Computed values

a-SiO2 (4.1 F/nm²), etch step (*O)2SiF2 + HF(g) → (*O)SiF3 + *OH (HF breaking the Si-O back bond; once the site has reacted with 1 HF), at the Si that starts bonded to F at 1.56, F at 1.57, O at 1.60 and O at 1.60 Å, whose 1.60 Å bond breaks, 1.45 nm² cell | HSE06-D3(BJ)//r2SCAN+rVV10 (remark: not checked against measurements; one patch of a glass that a learned potential made; one site of one small amorphous model; the surface is metastable, as it has a lower form) | adsorption energy before reaction (negative if bound): -0.31 eV | reaction energy (from the separated reactants to the product): -0.33 eV | reaction energy (from the separated reactants to the product, at the best site found): -0.60 eV